Calculated properties

Formula & Symmetry & Case & Functional & Remark & Result \\
\hline
ordered Sn$_{0.5}$Si$_{3}$Ge$_{1.5}$C$_{2}$ & P1 & In-for-Si substitution (site 1 of 6), 1 out of 18 & MS1 & doubtful: it includes the strain energy of another functional's geometry & substitution energy -1.00 eV \\
NaAg$_{5}$As$_{2}$S$_{8}$ & Pm & - & r2SCAN meta-GGA & - & median photon energy of the optical transitions 4.907 eV; ΔH$_{mix}$ relative to Ag$_{3}$AsS$_{4}$ (Pmn21) and Na$_{3}$AsS$_{4}$ (Pmn21) -2.858 meV atom⁻¹ \\
Au2Ag7 & P-62m & - & r2SCAN meta-GGA & - & calculated band-gap energy 0.00 eV \\
K$_{2}$PdS$_{2}$ & Cmc2$_{1}$ & - & DFT (PBEsol) & doubtful & orientationally averaged effective hole mass (harmonic average) 1.450 m0 \\
Fe$_{2}$PtNi(10$\bar{1}$0) slab & R$\bar{3}$m & t$_{film}$ = 4.5 Å & PBEsol+DMFT & - & calculated band-gap energy 0.00 eV \\
PbReF$_{6}$ & R$\bar{3}$ & neutral Re self-interstitial, 32-atom host supercell, chemical potentials taken from the elemental phases & HSE06 hybrid DFT & doubtful: it includes the strain energy of another functional's geometry & formation enthalpy 4.45 eV \\
LaZrNi2Ge2 & P-3m1 & (11-20) surface, 4.2 Å film & DFT (PBEsol) & - & γ$_{surf}$ 1.67 J m⁻² \\
ordered Ga$_{0.75}$Al$_{0.25}$Sb & C222$_{1}$ & Sn-for-Sb substitution (next to 4 Ga), 1 out of 16 & MS1 & doubtful: it includes the strain energy of another functional's geometry & substitution energy 0.61 eV \\